{"compound": "crystalline Ru3Os on an a-Al2O3 substrate", "method": "r2SCAN meta-GGA", "remark": "a learned potential made the glass", "work function of the parted electrode [eV]": 5.051, "unrelaxed work of separation [J/m²]": 1.292}
{"compound": "crystalline W3AlN4 on an a-ZrO2 substrate", "method": "r2SCAN meta-GGA", "remark": "a learned potential made the glass", "work function of the parted electrode [eV]": 4.441, "unrelaxed work of separation [J/m²]": 2.074}
{"compound": "crystalline HfC on an a-Al2O3 substrate, with 2 O/nm² at the interface", "method": "r2SCAN meta-GGA", "remark": "a learned potential made the glass", "work function of the parted electrode [eV]": 5.411, "unrelaxed work of separation [J/m²]": 2.867}
{"compound": "crystalline V3TiN4 on an a-HfO2 substrate", "method": "r2SCAN meta-GGA", "remark": "a learned potential made the glass", "work function of the parted electrode [eV]": 3.219, "unrelaxed work of separation [J/m²]": 1.498}
{"compound": "ReW on an a-ZrO2 substrate", "method": "r2SCAN meta-GGA", "remark": "a learned potential made the glass", "work function of the parted electrode [eV]": 4.428, "unrelaxed work of separation [J/m²]": 3.272}
{"compound": "crystalline Ti3AlC4 on an a-ZrO2 substrate", "method": "r2SCAN meta-GGA", "remark": "a learned potential made the glass", "work function of the parted electrode [eV]": 4.378, "unrelaxed work of separation [J/m²]": 4.030}
{"compound": "largely disordered BeHf on amorphous Al2O3 with 2 O/nm² between them", "method": "r2SCAN meta-GGA", "remark": "a learned potential made the glass", "work function of the parted electrode [eV]": 3.750, "unrelaxed work of separation [J/m²]": 3.640}
{"compound": "W on an a-HfSiO4 substrate", "method": "r2SCAN meta-GGA", "remark": "a learned potential made the glass", "work function of the parted electrode [eV]": 4.211, "unrelaxed work of separation [J/m²]": 1.944}
{"compound": "AlSr on an a-ZrO2 substrate", "method": "r2SCAN meta-GGA", "remark": "a learned potential made the glass", "work function of the parted electrode [eV]": 2.683, "unrelaxed work of separation [J/m²]": 2.371}
{"compound": "crystalline Zr3TiN4 on an a-Al2O3 substrate, with 7 O/nm² at the interface", "method": "r2SCAN meta-GGA", "remark": "a learned potential made the glass", "work function of the parted electrode [eV]": 5.186}
{"compound": "crystalline Os3Ta on an a-HfO2 substrate, with 2 O/nm² at the interface", "method": "r2SCAN meta-GGA", "remark": "a learned potential made the glass", "work function of the parted electrode [eV]": 5.122, "unrelaxed work of separation [J/m²]": 2.681}
{"compound": "Ta3Si on an a-HfO2 substrate", "method": "r2SCAN meta-GGA", "remark": "a learned potential made the glass", "work function of the parted electrode [eV]": 3.966, "unrelaxed work of separation [J/m²]": 2.597}